Computed values

compound  symmetry  method  remark  absorption threshold for vertical transitions at α = 1 μm⁻¹ [eV]  calculated E$_{onset}$ − E$_{g}$ [eV]  absorption threshold for vertical transitions at α = 10 μm⁻¹ [eV]  direct absorption coefficient at 589 nm [per μm]  theoretical maximum power conversion efficiency of a 0.5 μm thick solar cell from direct absorption [%]
BaZrV2O8  P-3m1  r2SCAN shifted to the HSE06 gap  -  4.81  0.25  4.90  0.00  0.0
Na$_{3}$PuO$_{4}$(OH)$_{2}$  Fdd2  r2SCAN shifted to the HSE06 gap  -  3.85  0.24  4.06  0.00  0.2
uranyl tellurite  Pbcm  r2SCAN+rVV10 shifted to the HSE06 gap  -  4.14  0.19  4.34  0.00  0.0
Sm3MnAlS7  P63  r2SCAN shifted to the HSE06 gap  4f levels left out  2.96  0.12  3.51  0.00  4.9
CaHf$_{2}$TeO$_{8}$  Cmmm  r2SCAN shifted to the HSE06 gap  -  4.81  0.75  5.65  0.00  0.0
ScGaO3  R-3  r2SCAN shifted to the HSE06 gap  -  6.31  0.11  6.57  0.00  0.0
K2ZnZr2F12·6H2O  P21/c  r2SCAN shifted to the HSE06 gap  -  8.69  1.11  9.30  0.00  0.0
SZO  C2/m  r2SCAN shifted to the HSE06 gap  -  5.66  0.36  6.15  0.00  0.0
CsTl2AcCl6  R3  r2SCAN shifted to the HSE06 gap + SOC  -  4.90  0.20  4.90  0.00  0.0
KReO$_{2}$F$_{4}$  P-42$_{1}$m  r2SCAN+rVV10 shifted to the HSE06 gap  -  5.10  0.01  6.06  0.00  0.0
Ba3Yb2MoO9  P-3m1  r2SCAN shifted to the HSE06 gap  -  3.08  0.01  3.99  0.00  3.0
12R-Rb$_{2}$LiFeF$_{6}$  R-3m  r2SCAN+U shifted to the HSE06 gap  -  5.75  0.91  6.29  0.00  0.0